(101)-oriented alpha-cristobalite SiO₂ with a silanol number of 4.9 OH/nm2 (all single silanols), reaction O-AlEt2* + N2O → O-AlEt(OEt)* + N2 (oxidant's insertion; following O-H* + AlEt3 → O-AlEt2* + C2H6; the grafted Al is bonded to one O and one OH of the surface), 1.63 nm² cell
functional: r2SCAN+rVV10
Hirshfeld atomic charge q of the C reaction center at the transition state: -0.13 e
Hirshfeld atomic charge q of the N reaction center at the transition state: 0.14 e
Hirshfeld atomic charge q of the O reaction center at the transition state: -0.13 e
slab HOMO energy vs. vacuum after reaction (any gas-phase product removed): -6.35 eV
slab LUMO energy relative to vacuum after the reaction step (any gaseous product removed): -1.55 eV